Ag2 Cd1 Ge1 Te4 (I-42m); SCAN+rVV10; volume: 31.3 Å³/atom
TiNbMoAl5 (P4/mmm); PET-OMat-S (machine-learned potential); formation energy: -0.25 eV/atom
As2 K1 Na1 Zn2 (P-3m1); MS2; calculated band gap: 0.67 eV
Ag1 Cl6 Cs1 Sn1 (P312); DFT-LDA; formation energy: -1.24 eV/atom
Al2 In1 N3 Ti6 (C2/m); r2SCAN meta-GGA; volume: 13.5 Å³/atom
Cs2 F4 O2 W1 (C2/m); r2SCAN meta-GGA; lattice constant a: 11.08 Å; lattice constant b: 6.213 Å; lattice constant c: 5.003 Å; density: 5.379 g/cm³; mean distance to the nearest neighbour: 2.166 Å; β of the conventional cell: 91.76 °
Sn1 V1 Zr1 (P4/nmm); HISS+SOC (remark: without LO-TO splitting); highest zone-center phonon frequency: 307 cm-1
VCo2Zn (P4/mmm); PBEsol+DMFT; largest lasting moment of a d shell in the paramagnet: 0.317 μB; largest instantaneous moment of a d shell: 1.844 μB; mass enhancement of the quasiparticles: 1.531